Computed values

compound & symmetry & case & functional & remark & result \\
\hline
Pb2TiSiO6 & Fm-3m & - & MACE-MPA-0 (machine-learned potential) & without LO-TO splitting & highest-frequency Γ mode without LO–TO splitting 726 cm^-1 \\
ordered Sn$_{0.25}$Ge$_{0.75}$O$_2$ & C2/m & under biaxial strain of +1% in the (001) plane, other dimensions fixed & SevenNet-0 (machine-learned potential) & - & strain energy E$_s$ 2.998 meV per atom; half-trace of the in-plane stress tensor (compression negative) 4.523 GPa \\